DFT results

InGa5N5As [P3m1]
functional: PET-OMat-S+D3(BJ) (machine-learned potential)
formation energy: -0.30 eV atom⁻¹

RbIrF6 (rubidium hexafluoroiridate(V)) [R-3m]
functional: SevenNet-0 (machine-learned potential)
formation energy: -1.92 eV atom⁻¹